Computed values

formula & space group & case & theory & result \\
\hline
ZnCu$_{2}$O$_{4}$ & R3m, rhombohedral & neutral O vacancy defect (site 1 of 4), 28-atom cell, from the pure elements & MACE-MPA-0 (machine-learned potential) & formation energy 0.64 eV \\
Tl$_{2}$CaBr$_{4}$ & C2/m, monoclinic & (100) facet, 6.1 Å film & PBEsol & electron affinity 2.96 eV \\